[DFT (r2SCAN)] (201)-oriented monoclinic La3 Ni1 Pt1 surface in P2_1/m, monoclinic: surface energy γ = 0.74 J/m2
[DFT (r2SCAN)] Hf3ZrN2 in Pm, (201) surface: surface energy γ = 2.29 J/m2
[DFT (r2SCAN)] La2Pd4Al3 in C2/m, (40-1) surface (remark: perhaps lowered by a distortion): surface energy γ = 0.86 J/m2
[r2SCAN+rVV10] (101)-oriented tetragonal Cs1 Cu1 O1 surface in I4/mmm, tetragonal: surface energy γ = 0.40 J/m2